Computed values

Calculations on W_i in pentatungsten trisilicide (space group I4/mcm) (lowest-energy non-dumbbell interstitial found, in an open site) with RPBE + dilute-defect thermodynamics with r²SCAN vibrations (remark: not checked against measurements) yield a log10 of the equilibrium concentration per lattice site at 400 °C (stoichiometric crystal) of -38.1, a log10 of the equilibrium concentration per lattice site at 400 °C (0.2 at.% excess Si) of -39.4 and a log10 of the equilibrium concentration per lattice site at 400 °C (0.2 at.% excess W) of -37.6.